baddeleyite-type HfO₂, C_O–Si_Hf pair, charge +1, spin 1/2, on the O site with 4 Hf at a mean 2.20 Å, about C1 symmetry, nucleus: O with 3 Hf at 2.06 to 2.16 Å, 2.85 Å from the atom with the most spin by HSE (remark: this charge is never the stable one) -> oxygen-17 hyperfine interaction tensor eigenvalue closest to zero -3.99 MHz, ¹⁷O A-tensor eigenvalue of intermediate magnitude -4.05 MHz, principal component of A(¹⁷O) with the largest absolute value -8.74 MHz, core contribution to the ¹⁷O Fermi contact term 0.96 MHz